Computed values

reaction Ir(C2H4)2(Cp)* → Ir(cyclo[CCHCHCHCH])(C2H4)2* + H* on Ir(211) precovered with 7.7 O per nm², 1.82 nm² surface supercell
functional: r2SCAN+rVV10//rev-vdW-DF2
remark: the same calculation in rev-vdW-DF2 missed its lab check on clean surfaces' barriers
transition-state energy relative to the adsorbed reactant: 0.71 eV

amorphous Ga2O3, Ga atom (neighbours O at 1.84, 1.88, 1.92 and 1.99 Å; nearest metal Ga at 2.72 Å; 1.82 Å from the defect) at an O vacancy with one H 2.5 Å away (charge 0; as H on metal; the missing O was bonded to 3 Ga; the metals nearest to the vacant site are Ga at 1.8 Å, Ga at 1.8 Å, Ga at 2.5 Å, Ga at 3.1 Å and Ga at 3.4 Å)
functional: LAK on r2SCAN geometries
remark: not checked against measurements; a learned potential made the glass; the isotropic part lacks core polarization; this form is never the stable one in HSE06
⁶⁹Ga isotropic hyperfine coupling constant: 338 MHz
⁶⁹Ga principal hyperfine coupling (smallest in magnitude): 313 MHz
principal ⁶⁹Ga hyperfine coupling constant of intermediate magnitude: 316 MHz
largest-magnitude principal value of the ⁶⁹Ga hyperfine tensor: 386 MHz

monoclinic ZrO2 (space group P21/c), vanadium (V, which isn't a vacancy) on Zr's site, charge -2, spin 3/2, about C1 symmetry, nucleus: O with 3 Zr at 2.08 to 2.15 Å, 2.71 Å from the atom with the most spin
functional: HSE06
isotropic hyperfine interaction with the oxygen-17 nucleus: -6.86 MHz
anisotropic ¹⁷O hyperfine coupling constant b (A∥ = a + 2b): -1.01 MHz
¹⁷O NQCC: 1.86 MHz
quadrupolar asymmetry parameter η_Q: 0.39
integrated spin magnetization in the atom's Voronoi volume: 0.027 electrons
site-projected net spin of s character (PAW sphere): 0.002 electrons

IrO2/o-Hf0.5Zr0.5O2/IrO2 stack in short circuit ((001)-oriented Pca2_1 film, O-terminated (100) electrodes), 8 cation planes thick, ordered alloy, rutile IrO2 strained to fit the film, abrupt single-domain model, polarization counted from cubic fluorite, with 1/2 O added and 1/2 H added for each outermost cation at its top interface, polarized away from the top interface
functional: LDA on r2SCAN+rVV10 geometries
remark: not checked against measurements; the reference film became distorted at an interface; includes any change in the interface's reconstruction
energy change from the stoichiometric interface relative to O2 and H2 at 0 K, uncorrected: -1.37 eV per OH added

wurtzite GaN (space group P63mc), Ca on Ga's site next to interstitial Li, charge +1, spin 1/2, about Cs symmetry, nucleus: Ga with 4 N at 1.93 to 1.95 Å, 4.6 Å from the atom with the most spin, mean of 2 alike
functional: DD-PBE0 on HSE06 geometries
e²qQ/h for ⁶⁹Ga: -5.66 MHz
integrated spin magnetization in the atom's Voronoi volume: 0.004 electrons

free-standing TiO2(001) (α-PbO2-type parent phase, Pbcn, No. 60, thickness of 2 cation layers), Miller indices referred to a 4.5 × 5.5 × 4.9 Å cell, clean surface
functional: LDA on r2SCAN+rVV10 geometries
remark: not checked against measurements; the film left that phase as it relaxed, and what it became depends on the search; these methods wrongly put other TiO2 phases below rutile
formation energy from the bulk rutile polymorph (P42/mnm): 791.4 meV per cation

HZO (space group Pc), aluminum incorporated on the zirconium sublattice complexed with yttrium incorporated on the hafnium sublattice, polar orthorhombic phase, Hf and Zr in alternate (001) planes, charge -2, atom: Al with 6 O at 1.86 to 2.09 Å, part of the defect
functional: r2SCAN
ground-state Bader charge of Al: 2.52 e

RuCpEt(CO)2 adsorbed on bare Cu(111), coverage 1.14 × 10¹⁴ cm⁻², molecular state
functional: vdW-DF2
remark: the same calculation in r2SCAN+rVV10 missed its lab check
electronic adsorption energy ΔE_ads, exothermic negative: -0.51 eV

Rh(Me-amd)(CO)2 adsorbed on Rh(111) precovered with 15.9 Zn per nm², 1.57 nm² cell, Me-amd: N,N'-dimethylacetamidinate
functional: r2SCAN+rVV10//rev-vdW-DF2
remark: the same calculation in rev-vdW-DF2 missed its lab check on clean surfaces; the slab's lower magnetic state isn't used
adsorbate binding energy (negative = attractive): -1.73 eV

hydroxylated (-111) surface of monoclinic HfO2 with 2.3 terminal and 2.3 bridging OH groups per nm², surface O atom (bonded to 3 Hf, and to W of the adsorbate; 1.2 Å below the adsorbate-free surface's top heavy atom) beside reacted W(NtBu)2(NMe2)2 (turned into C12H31N4OW (with OH from the slab, on Hf and O)), θ = 0.57 nm⁻²
functional: r2SCAN+rVV10
remark: other products may be lower
shortest O–Hf bond length: 2.17 Å
maximum O–Hf bond length: 2.23 Å
interatomic distance of the O-W bond (substrate to adsorbate): 2.23 Å

rutile tin dioxide, technetium incorporated on the tin sublattice, charge 0, spin 3/2, about D2h symmetry, nucleus: Sn with 6 O at 2.06 to 2.07 Å, 3.19 Å from the atom with the most spin, mean of 2 alike
functional: HSE06
remark: the isotropic part lacks core polarization
smallest-magnitude principal value of the ¹¹⁹Sn hyperfine tensor: -175 MHz
principal ¹¹⁹Sn hyperfine coupling constant of intermediate magnitude: -176 MHz
largest-magnitude ¹¹⁹Sn A-tensor principal component: -187 MHz

vanadium disilicide (space group P6222), interstitial boron atom, p(B2H6) = p(H2) = 1 bar, assuming no compound formation
functional: r2SCAN
remark: not checked against measurements; beyond the dilute limit, so only a formal value
log10 of the equilibrium concentration of dissolved B in atoms per host atom at 800 °C: -1.3